Computed values

[HSE06 on r²SCAN geometries] InGaZnO4 in a low-density amorphous state at 4.75 g/cm³, O atom (bonded to 2 Ga and 1 Zn; 3.71 Å from the defect) at interstitial H (charge -1; as H on metal; nearest metals In at 1.7 Å, In at 3.0 Å, Ga at 3.2 Å, In at 3.3 Å and Zn at 3.6 Å) (remark: such values missed their lab check; a learned potential made the glass; usually not the lowest form at this charge; the sign means little, as η is near 1): C_Q (e²qQ/h) of ¹⁷O = 4.39 MHz